{"formula": "cubic gallium antimonide", "case": "Fe_Ga", "xc": "r²SCAN+rVV10", "Fe–Sb nearest-neighbour bond length for charge -1 [Å]": 2.58, "iron displacement from the lattice site in the -1 charge state [Å]": 0.09}
{"formula": "zinc-blende InSb", "sg": "F-43m", "case": "interstitial Fe", "xc": "DD-RSH-CAM", "remark": "this charge state isn't settled", "Fe–Sb nearest-neighbour bond length for charge +2 [Å]": 2.81}